First-principles data

vanadium molybdenum silicide (V₃Mo₃Si₂) (R32), Al substitutional on Si (Al_Si), substitution level 1/8
functional: LDA
near-Fermi-level density of states (DOS, window half-width ≈ 0.4 eV): 0.572 states/eV per atom